Computed values

compound  system  theory  remark  result
COS/Ge(100)-p(2×2), clean surface with buckled dimers  molecularly adsorbed at 0.78 per nm²  rev-vdW-DF2//r2SCAN+rVV10  the same calculation in r2SCAN+rVV10 missed its lab check  adsorption energy (negative if bound) -0.84 eV
gas-phase dissociative electron attachment e⁻ + SiMe3F → SiMe3 + F⁻  -  B2GP-PLYP-D3(BJ)//ωB97X-D3(BJ)  not checked against measurements  thermochemical threshold energy at 0 K 3.46 eV
reaction Ru(C2H4)Cp(CO)2* → RuCp(CO)2* + C2H4* on Ru(10-11)  -  r2SCAN+rVV10//rev-vdW-DF2  this method puts whole depositions too far uphill; a ligand is bound by another atom than usual  reaction energy (each species adsorbed separately) -0.15 eV
sinoite (Si₂N₂O)  Cu replacing Si, charge -2, spin 1/2, about C1 symmetry, nucleus: N with 2 Si at 1.65 Å and 1 Cu at 1.89 Å, 1.89 Å from the atom with the most spin  PBEsol on HSE06 geometries  -  isotropic ¹⁴N hyperfine coupling a 7.44 MHz; axial ¹⁴N hyperfine coupling b (A∥ = a + 2b) 5.52 MHz; quadrupole coupling eQVzz/h of ¹⁴N -1.13 MHz; net spin on the atom (in its Voronoi cell) 0.112 electrons